Compound; Space group; Case; Method; Isotropic ¹³C hyperfine coupling constant [MHz]; Dipolar ¹³C hyperfine coupling constant T (A∥ = a_iso + 2T) [MHz]; Site spin magnetisation (Voronoi-cell integration) [electrons]; s-orbital spin population in the atom's PAW sphere [electrons]; Site-projected net spin of p character (PAW sphere) [electrons]
carbon (C); Fd-3m, no. 227; (As_C + C_i) complex, charge +2, spin 1/2, about Cs symmetry, nucleus: C with 3 C at 1.52 to 1.53 Å and 1 As at 1.81 Å, 4.11 Å from the atom with the most spin; hybrid DFT (HSE06); 20.6; 4.74; 0.036; 0.004; 0.025
3C-carborundum; -; Co_Si center, 3C polytype, charge 0, spin 1/2, about Cs symmetry, nucleus: C with 3 Si at 1.87 to 1.90 Å and 1 Co at 1.93 Å, 1.93 Å from the atom with the most spin, mean of 2 alike; hybrid DFT (HSE06); -43.0; -15.2; -0.166; -0.009; -0.099